DFT results

With DFT-r2SCAN, we obtain for the titanium rhodium gallium antimonide Ti₂Rh₄GaSb in P4/mmm (along: 0 0 1) an ideal tensile strength in the [001] direction of 26.0 GPa and a tensile strain at maximum stress of 24 %.